We ran PBEsol on Ti₂GeSi₃ (C2) (-3% biaxial strain in the (001) plane) and found that its density of states within about 0.2 eV of the Fermi level is 0.372 states/eV per atom and its mean in-plane stress, positive in tension is -11.73 GPa.